DFT results

At the DFT (r2SCAN) level, MnTh4O4Se5 [I4/mmm] shows a formation energy of -2.85 eV/atom.
According to G0W0 with spin-orbit coupling, monoclinic Ca₃Ga₂P₄ [C2/c] has a calculated band gap of 2.01 eV.
According to DFT (r2SCAN), Be5Te3Se2 [C2] has a shear modulus of 48 GPa and a Young's modulus of 115 GPa.
At the G0W0 from r²SCAN level, triclinic AlC₃NS₂Cl₅ [P-1] shows a calculated least direct gap by G0W0 with spin-orbit coupling of 2.25 eV and a calculated excess of the least direct gap over the band gap by G0W0 with spin-orbit coupling of 0.00 eV.
At the DFT (r2SCAN) level, cubic Ca₃HoPd₄ [Im-3m] shows a volume of 21.1 Å³/atom.
At the the study of adsorption in BEEF-vdW (on RPBE's structures) level, a (1 0 0)-oriented surface of orthorhombic Mg₂Pb [Pnma] (slab: large) shows a spread of the adsorption energy of H over BEEF-vdW's ensemble of 0.13 eV.
At the DFT (r2SCAN) level, the (010) surface of VSe2I2 [C2/m] shows a surface energy of 0.06 J/m2.
At the DFT (r2SCAN) level, CuAu-ordered InGaP2 [P-4m2] shows a density of 4.47 g/cm³, an energy above competing phases of 29 meV/atom and a cohesive energy of 3.43 eV/atom.